DFT results

WCl6 on Si(100)-(2×1) where every dimer carries one OH on one atom and one H on the other, the OH always on the same side of the row, undissociated, 0.85 molecules/nm²
functional: r2SCAN+rVV10
remark: not checked against measurements; the gap nearly closes, so it's sensitive to the cell and method; the surface is metastable, as it has a lower form; at best metastable, as a reacted form is lower in r2SCAN+rVV10
adsorption energy E_ads (negative = exothermic): -0.78 eV

surface reaction HCOOH_ads → CHOH_ads + O_ads on Mo(110) with 4.5 × 10¹⁴ cm⁻² of preadsorbed N(CH3)2, surface cell area 1.12 nm²
functional: RPBE//rev-vdW-DF2
remark: the layer rearranges into a higher form than its reference, and a lower one may exist; any barrier to entering the layer is left out
apparent activation energy relative to the gas-phase reactant: 0.67 eV

O2 on MeCp-covered Rh(211) (MeCp coverage 1.7 nm⁻²), surface cell area 1.78 nm²
functional: rev-vdW-DF2
remark: the layer rearranges into a lower form than its reference; it may split as it lands
net Bader charge of the adsorbate: -0.73 e
ΔΦ_ads: 0.20 eV
largest harmonic frequency of the adsorbed species: 732 cm⁻¹

amorphous In-Ga-Zn oxide (In:Ga:Zn = 2:1:1), Ga atom (with a share of the trapped electrons; neighbours O at 1.84, 1.96 and 2.04 Å; nearest metal In at 2.66 Å; 1.62 Å from the defect) at an O vacancy with one H 3.4 Å away (charge -1; as H on metal; the missing O was bonded to 3 In and 1 Zn; the metals nearest to the vacant site are Ga at 1.6 Å, In at 1.7 Å, In at 2.4 Å, Zn at 3.0 Å and In at 3.6 Å)
functional: DFT (r2SCAN)
remark: such values missed their lab check; a learned potential made the glass; metals trap two of the electrons, and in HSE06 such forms are almost never as stable as charge +1
⁷¹Ga quadrupolar coupling constant C_Q: -25.3 MHz
electric-field-gradient (EFG) asymmetry η: 0.78

zinc-blende-type AlN alloyed with Be and Zr at cation fractions of 16.7% and 16.7%, respectively, zero pressure, one Al32Be8Zr8N48 SQS
functional: r2SCAN+rVV10
effective coordination number around Al: 4.0
mean interatomic distance from Al to its bonded neighbors: 1.896 Å
effective coordination number around Zr: 4.0
mean interatomic distance from Zr to its bonded neighbors: 2.052 Å
effective coordination number around Be: 3.8
mean interatomic distance from Be to its bonded neighbors: 1.828 Å

hydroxylated bixbyite In2O3(111), with 3.4 bridging OH per nm², surface O atom (bonded to In, and to Sn of the adsorbate; accepting an H bond from O; 0.7 Å above the adsorbate-free surface's top heavy atom) beside the adsorbed product of the step O-H* + Sn(NMe2)4 → O-Sn(NMe2)3* + HNMe2, coverage 0.56 per nm²
functional: r2SCAN ΔSCF on r2SCAN+rVV10 geometries
remark: its lab check passed, but had no case like this; the product may have lower forms
O 1s core-level binding energy (CLBE, from the surface's pre-adsorption vacuum level, aligned to one measured peak): 534.11 eV
O 1s binding energy shift relative to the substrate peak: 0.24 eV
O 1s CLS in the initial-state approximation, relative to the substrate peak: -0.06 eV
O 1s XPS shift due to final-state effects, measured from the substrate's own peak: 0.30 eV

Ti_Zr in an amorphous-ZrO2 stack between TiN(001) electrodes carrying 5.2×10¹⁴ additional O per cm², 2.3 Å from the outermost atomic plane of the electrode at interface 1, coordinated by 1 N and 6 O, 8.6×10¹³ cm⁻²
functional: hybrid DFT (HSE06)
remark: one site in one model
electron transfer to the electrode from the defect (QTAIM/Bader), number of electrons: -0.03
titanium Bader charge: 2.38 e

amorphous SiO2 with 4.1 OH per nm², reaction O-Si(NCO)3* + H2O → O-Si(NCO)2(OH)* + HNCO (co-reactant's ligand exchange; following O-H* + Si(NCO)4 → O-Si(NCO)3* + HNCO; the grafted Si is bonded to one O of the surface), 1.45 nm² cell
functional: transition-state theory on r2SCAN+rVV10
remark: this method missed its lab check on barriers; a higher saddle may lie on the way; one patch of a glass that a learned potential made
log_10 r for barrier crossing from the gas phase (r in s⁻¹ per unoccupied site, p = 1 Torr, T = 100 °C): -0.8
log_10 r for barrier crossing from the gas phase (r in s⁻¹ per unoccupied site, p = 1 Torr, T = 200 °C): -0.5
log_10 r for barrier crossing from the gas phase (r in s⁻¹ per unoccupied site, p = 1 Torr, T = 300 °C): -0.3
log_10 r for barrier crossing from the gas phase (r in s⁻¹ per unoccupied site, p = 1 Torr, T = 400 °C): -0.1
log_10 k(100 °C) for barrier crossing by the adsorbed reactant (k in s⁻¹): 2.3
log_10 k(200 °C) for barrier crossing by the adsorbed reactant (k in s⁻¹): 4.0

cubic GaP, Ge-on-P substitution, overall spin moment 1 μB when the defect charge is 0, 0 μB when it is -1
functional: HSE06 + one-dimensional multiphonon theory
remark: from an extrapolated curve; near or past the s-wave limit, so it only shows fast capture; such values missed their lab check badly, and real capture can be far faster
σ_p (direct multiphonon, 300 K, q = -1): 4.8e-13 cm²
σ_p (direct multiphonon, 150 K, q = -1): 7e-13 cm²
σ_p (direct multiphonon, 450 K, q = -1): 3.8e-13 cm²
C_p (300 K, direct multiphonon capture, defect charge q = -1 before capture): 6.9e-06 cm³/s
local Arrhenius activation energy of the cross-section for capturing a hole at charge -1, near 300 K: -0.01 eV

wurtzite AlN, Be-on-Al substitution next to a Si-on-Al substitution, charge +1, Cs symmetry, atom: the defect's Be, with 3 N as neighbours
functional: PBEsol at r2SCAN's lattice
Einstein wavenumber ν̃_E in the stiffest direction with the remaining atoms held fixed: 643 cm⁻¹

one Ni adatom on the S-terminated face of free-standing Janus MoSSe monolayer (2H phase)
functional: hybrid DFT (HSE06)
maximum stable defect charge q_max: 1 e
minimum stable charge state: 0.00 e

beta-Si3N4 [P6_3/m], Nb-on-Si substitution, charge 0, spin 1/2, about Cs symmetry, nucleus: Nb with 5 N at 1.94 to 2.76 Å, part of the defect and with the most spin
functional: hybrid DFT (HSE06)
remark: transition-metal guests' couplings missed their lab check; much of the isotropic part may be the PAW potential's error; the PAW potential put a test molecule's isotropic part far off; the orbital term is left out, and may be large
⁹³Nb HFC principal value (smallest in magnitude): -9.06 MHz
principal component of A(⁹³Nb) with the second-largest absolute value: -216 MHz
⁹³Nb HFC principal value (largest in magnitude): -307 MHz
core-polarisation contribution to A_iso(⁹³Nb): -40.9 MHz